O vacancy occupied by a single H atom in amorphous In-Hf-Zn-O (In:Hf:Zn = 3:1:2), sample size 12 (sites that can act as electron traps), Fermi level at E_C; HISS (remark: a learned potential made the glass; not checked against measurements); share of sites whose stable charge is +1 58 %; share of sites whose stable charge is -1 42 %